Simulation summary

## hexagonal yttrium trihydride [P-3c1]
DFT-r2SCAN results
remark: has imaginary modes; may be too low, without LO-TO splitting
ω_max: 1414 cm^-1

## monoclinic HfZrTiPd4As4 [Pm]
DFT-r2SCAN results
remark: may be too low, without LO-TO splitting
ω_max: 282 cm^-1

## KAuSe2 [P4/mbm]
r²SCAN+rVV10 results
ω_max: 243 cm^-1
highest LO phonon frequency at Γ: 243 cm^-1
⟨ω_ph⟩: 127 cm^-1
first-moment Debye temperature: 244 K
maximum phonon gap width Δω_max: 20 cm^-1
zero-point energy: 23.7 meV atom⁻¹

## cubic lutetium pyrogermanate
DFT-r2SCAN results
ω_max: 808 cm^-1
⟨ω_ph⟩: 385 cm^-1
first-moment Debye temperature: 738 K
maximum phonon gap width Δω_max: 27 cm^-1
zero-point energy: 71.6 meV atom⁻¹
specific heat at constant volume at 298 K: 0.333 J/g·K

## triclinic C8H16N2O8S2 [P-1]
r²SCAN+rVV10 results
ω_max: 3397 cm^-1
highest LO phonon frequency at Γ: 3396 cm^-1
⟨ω_ph⟩: 1097 cm^-1
first-moment Debye temperature: 2104 K
maximum phonon gap width Δω_max: 413 cm^-1
zero-point energy: 203.9 meV atom⁻¹

## Hf3Te2 [I4/mmm]
r²SCAN+rVV10 results
ω_max: 184 cm^-1
⟨ω_ph⟩: 119 cm^-1
first-moment Debye temperature: 229 K
maximum phonon gap width Δω_max: 0 cm^-1
zero-point energy: 22.2 meV atom⁻¹
specific heat at constant volume at 298 K: 0.153 J/g·K

## tetragonal Mg2ZnMoN4 [I-42m]
DFT-r2SCAN results
ω_max: 882 cm^-1
⟨ω_ph⟩: 406 cm^-1
first-moment Debye temperature: 779 K
maximum phonon gap width Δω_max: 89 cm^-1
zero-point energy: 75.5 meV atom⁻¹
specific heat at constant volume at 298 K: 0.539 J/g·K

## Ag2ZnGeSe4 [I-4]
DFT-r2SCAN results
ω_max: 274 cm^-1
highest LO phonon frequency at Γ: 273 cm^-1
⟨ω_ph⟩: 135 cm^-1
first-moment Debye temperature: 258 K
maximum phonon gap width Δω_max: 41 cm^-1
zero-point energy: 25.0 meV atom⁻¹

## tetragonal Si3C [P-4m2]
DFT-r2SCAN results
remark: may be too low, without LO-TO splitting
ω_max: 685 cm^-1

## monoclinic ZnSiP [C2/m]
DFT-r2SCAN results
remark: may be too low, without LO-TO splitting
ω_max: 494 cm^-1

## orthorhombic VRh [Cmmm]
DFT-r2SCAN results
ω_max: 335 cm^-1
⟨ω_ph⟩: 194 cm^-1
first-moment Debye temperature: 372 K
maximum phonon gap width Δω_max: 0 cm^-1
zero-point energy: 36.1 meV atom⁻¹
specific heat at constant volume at 298 K: 0.300 J/g·K

## orthorhombic AuGeS [Pmn21]
DFT-r2SCAN results
ω_max: 316 cm^-1
⟨ω_ph⟩: 158 cm^-1
first-moment Debye temperature: 302 K
maximum phonon gap width Δω_max: 28 cm^-1
zero-point energy: 29.3 meV atom⁻¹
specific heat at constant volume at 298 K: 0.234 J/g·K